Q: What does r2SCAN give for the recoil ejection of SiBr from the surface of Si(111), with one H on each top Si atom, then modified (H replaced by Br: 5.2 per nm²) (kick along the outward normal to the group SiBr as a whole, which has 3 Si-Si bonds to the surface and whose Si lies 2.23 Å below the highest atom, 1.15 nm² cell at 0 K)?
A: The mean length of its Si-Si bonds to the surface (before the kick) is 2.35 Å, the Si-Br bond length within the group (before the kick) is 2.24 Å and the total Bader charge of the group before recoil is -0.10 e.